* Σ17 (410)[001] symmetric tilt grain boundary in fcc Cu, laterally clamped tension normal to the boundary at 0 K, bicrystal with 54 sites, least width 3.6 Å, boundary spacing 12 Å, 450 eV energy cutoff, clean bicrystal length as gauge length, tension counted positive: DFT-PBEsol (remark: not fully relaxed) normal stress at 15% strain 11.0 GPa